## cubic Rb₃Hg₄F₁₂ in Im3̄
r2SCAN results
unscreened plasma energy of the conduction electrons: 1.95 eV
lowest plasmon excitation energy: 1.28 eV
above-plasmon transparency window width: 3.01 eV
solar-weighted absorptance of an optically thick sample: 78 %
luminous transmittance of a 10 nm thick film: 98 %
interband ε2 averaged over 800–2500 nm: 0.20